Computed values

[r2SCAN+rVV10] Ru(0001) with 4.0 I per nm² on its terrace, etch step *RuI + *I → RuI2(g) (the Ru is an adatom, and takes I from the terrace), 1.01 nm² cell: Bader charge of the reacting I at the TS = -0.20 e